Calculated properties

monoclinic HfO₂, titanium–hydrogen complex (Ti_{Hf}–Hᵢ), in its lowest form at each charge by HSE06 (remark: the supercell may bias an open shell's anisotropy; not checked against measurements) → transition level above the valence band top at a hydrostatic volume change of -1.5% (+1/0) 3.346 eV, transition level above the valence band top at a hydrostatic volume change of +1.5% (+1/0) 3.305 eV, transition level above the valence band top at -2% biaxial strain in the (001) plane (+1/0) 3.574 eV, transition level above the valence band top at +2% biaxial strain in the (001) plane (+1/0) 3.181 eV, transition level above the valence band top at -1% strain under uniaxial stress along [100] (+1/0) 3.376 eV, transition level above the valence band top at +1% strain under uniaxial stress along [100] (+1/0) 3.263 eV
diamond cubic Si, substitutional silver (Ag_{Si}), in its lowest form at each charge by HSE06 (remark: the spin is unsure) → transition level above the valence band top at a hydrostatic volume change of -1.5% (0/-1) 0.649 eV, transition level above the valence band top at a hydrostatic volume change of +1.5% (0/-1) 0.689 eV, transition level above the valence band top at -2% biaxial strain in the (001) plane in the most favourable orientation (0/-1) 0.645 eV, transition level above the valence band top at +2% biaxial strain in the (001) plane in the most favourable orientation (0/-1) 0.412 eV, transition level above the valence band top at -1% strain under uniaxial stress along [110] in the most favourable orientation (0/-1) 0.535 eV
4H-SiC, boron–boron complex (B_{Si}–B_{Si}), in its lowest form at each charge by HSE06 (remark: the pair may not be bound; not checked against measurements) → transition level above the valence band top at a hydrostatic volume change of -1.5% (-1/-2) 1.096 eV, transition level above the valence band top at a hydrostatic volume change of +1.5% (-1/-2) 1.176 eV, transition level above the valence band top at -2% biaxial strain in the (001) plane (-1/-2) 0.949 eV, transition level above the valence band top at +2% biaxial strain in the (001) plane (-1/-2) 1.206 eV, transition level above the valence band top at -1% strain under uniaxial stress along [100] in the most favourable orientation (-1/-2) 1.074 eV, transition level above the valence band top at +1% strain under uniaxial stress along [100] in the most favourable orientation (-1/-2) 1.156 eV